Calculations on a two-dimensional structure of Br2CdI2Pb (C2/m) (3 monolayers) with r²SCAN+D3(BJ) yield a cleaving energy of 0.2 J m-2.

Calculations on Rb substituting for K in KTe3O6F (R-3) (1 in 4) with r2SCAN yield a lattice parameter along the a axis of 9.472 Å, a lattice parameter c of 14.26 Å, an average of the 7 shortest interatomic distances from the doping site of 2.927 Å and a change in average atomic volume of 1.242 %.

With PBEsol, we obtain for SiO2 (silicon(IV) oxide) (C2/m) a calculated bandgap energy of 5.6 eV. Experiment gives SiO2 (phase not stated) a band gap of 9.0 eV (indirect).

Calculations on Lu2C3N6 (R32) with DD-RSH-CAM yield a calculated largest spacing between adjacent energy levels near the Fermi level of 6.336 eV and a calculated highest occupied to lowest unoccupied eigenvalue gap of 6.336 eV.

With N12, we obtain for V substituting for Mg (6-fold site) in Mg2TiO4 (P4122) (1 in 8) a calculated largest spacing between adjacent energy levels near the Fermi level of 2.440 eV and a calculated highest occupied to lowest unoccupied eigenvalue gap of 0.176 eV.

Calculations on the (100) surface of MnAuZn2 (I-4m2) (6.0 Å film) with vdW-DF2 yield a work function φ of 4.1 eV.

With PBEsol, we obtain for the (11-20) surface of CrMoCN (P3m1) (8.3 Å film) a work function φ of 4.3 eV.

With r2SCAN, we obtain for Cd substituting for In in Mg6LaIn2 (P4/mmm) (1 in 8) a lattice parameter along the a axis of 4.626 Å, a lattice parameter c of 10.42 Å, an average of the 5 shortest interatomic distances from the doping site of 2.803 Å and a change in average atomic volume of -0.272 %.